DFT results

an adlayer of CN on Mo(321), 1.11 nm² cell
functional: rev-vdW-DF2
Φ(θ = 9.9 nm⁻²): 5.93 eV
layer-averaged Bader charge of the adsorbates at a surface density of 9.9 nm⁻²: -1.14 e
Φ(θ = 10.8 nm⁻²): 6.26 eV
layer-averaged Bader charge of the adsorbates at a surface density of 10.8 nm⁻²: -1.08 e